r2SCAN+rVV10 predicts that tetragonal-phase (P4mm) BaTiO₃(001) with RuO₂-terminated SrRuO₃(001) top and bottom contacts shorted together (BaO-terminated film of 17 cation planes under -2% biaxial strain, cubic perovskite SrRuO₃ electrodes coherently strained to the film, sharp interfaces, monodomain) (remark: not checked against measurements; sensitive to spin; carriers spilled into the film in r2SCAN+rVV10, so barriers and fields reflect a pinned band edge, not the interface) has an electric flux density at the center of the film of 33.2 μC/cm².
r2SCAN+rVV10 gives tetragonal-phase (P4mm) PbTiO₃(001) with RuO₂-terminated SrRuO₃(001) top and bottom contacts shorted together (17 cation planes thick, ending in PbO, cubic perovskite SrRuO3 strained to fit the film, abrupt single-domain model, with Sr in place of all the outermost cations at its top interface, polarized away from the top interface) (remark: not checked against measurements; sensitive to spin; a band edge is near the Fermi level in r2SCAN+rVV10, so carriers may spill into the film) an electric flux density at the center of the film of 51.1 μC/cm².